Computed values

α-quartz SiO2(10-10) with 7.6 vicinal silanols per nm², etch step (*O)3Si(OH) + HCl(g) → (*O)3SiCl + H2O(g) (HCl replacing OH), cell area 1.31 nm²; RPBE//r2SCAN+rVV10 (remark: not checked against measurements); pre-reaction adsorption energy (negative = favorable): -0.04 eV; E(separated products) − E(separated reactants): 0.65 eV; reaction energy before product desorption (relative to isolated reactants): 0.47 eV; energy required to desorb the volatile reaction product: 0.19 eV
silicon (100) surface, 2×1 dimer reconstruction, with one hydrogen atom on each dimer atom, inhibitor layer of acetic acid (bound by AcOH + H* → C2H3O2* + H2), surface cell area 1.18 nm²; ωB97M-V//r2SCAN+rVV10 (remark: r2SCAN+rVV10 missed its lab check on layers' densities and losses; this layer may not form); reaction energy per added molecule from 5.1 to 5.9 per nm²: -0.71 eV; reaction energy per added molecule from 5.9 to 6.8 per nm²: -0.78 eV
(110) surface of molybdenum, initially bare, with 3.6 hydrogen atoms added per square nanometer, recoil ejection of Mo from the surface, kick along the outward normal to the Mo atom, which has 10 Mo-Mo and 1 Mo-H bonds to the surface and lies 1.07 Å below the highest atom, 0.84 nm² cell at 0 K; RPBE on r2SCAN geometries (remark: the same calculation in r2SCAN missed its lab check on differences between elements' cohesive energies); ΔE for removal of neutral Mo to infinity (all atoms frozen): 7.22 eV
clean Ru(0001) surface, C atom (bonded to H and 2 C; one of 2 alike) of intact adsorbed PhSH, surface concentration Γ = 0.99 nm⁻²; r2SCAN ΔSCF on r2SCAN+rVV10 geometries (remark: not checked against measurements; at best metastable, as a reacted form is lower); core-level C 1s binding-energy shift (relative to C bonded to H and 2 C in gaseous PhSH, 1.39 and 1.39 Å from its heavy neighbours, after adding the adsorbate-free surface's work function): -0.51 eV; initial-state part of the C 1s shift (relative to C bonded to H and 2 C in gaseous PhSH, 1.39 and 1.39 Å from its heavy neighbours, after adding the adsorbate-free surface's work function): 2.35 eV; final-state (screening) part of the C 1s shift (relative to C bonded to H and 2 C in gaseous PhSH, 1.39 and 1.39 Å from its heavy neighbours, after adding the adsorbate-free surface's work function): -2.86 eV
RhF3 adsorbed on Al/Rh-terminated RhAl(110); RPBE//rev-vdW-DF2 (remark: the same calculation in rev-vdW-DF2 missed its lab check; some starts fell apart, so it may be short-lived); adsorption energy E_ads (negative = bound): -3.91 eV; formation energy relative to Rh(s), HF(g) and H2(g): 0.33 eV
InGaZnO4 (amorphous), Ga atom (bonded to 4 O; 3.14 Å from the defect) at an O vacancy (charge +2; the missing O was bonded to 3 In and 1 Zn; nearest metals Zn at 1.7 Å, In at 2.2 Å, In at 2.3 Å, Ga at 3.1 Å and Ga at 3.3 Å); r2SCAN meta-GGA (remark: not checked against measurements; a learned potential made the glass; includes a lasting rearrangement of the glass; without the cell's charged background, about 0.2 eV higher per unit of positive charge; with the core hole its sign may differ); Ga 1s BE shift (initial state only) vs. mean Ga BE of the defect-free film: 0.09 eV; defect-induced initial-state shift in the Ga 1s binding energy of the same atom: 0.15 eV
amorphous HfO2 surface at a coverage of 6.7 OH per nm², surface O atom (bonded to 3 Hf, and to Al of the adsorbate; 2.9 Å below the adsorbate-free surface's top heavy atom) beside intact adsorbed AlMe2(OiPr), surface concentration Γ = 0.84 nm⁻²; PBEsol ΔSCF on r2SCAN+rVV10 geometries (remark: its lab check passed, but had no case like this; one small patch, and a learned potential made the glass); O 1s XPS binding energy referred to the vacuum level of the surface before adsorption and calibrated to a single measured peak: 535.30 eV; O 1s binding energy shift relative to the substrate peak: 0.79 eV